Calculated properties

Compound  Symmetry  Theory  Average distance d_avg from Hg to the 4 nearest atoms [Å]
ordered Pb2Cd0.5Hg0.5S2Se  P1  r2SCAN meta-GGA  2.655
CdHg2Te3  Cmc21  r2SCAN meta-GGA  2.847
CdHg5S2Se4  P1  r2SCAN meta-GGA  2.643
CdHg3Te4  Amm2  DFT (PBEsol)  2.830
Hg4S2SeTe  Cm  r2SCAN meta-GGA  2.672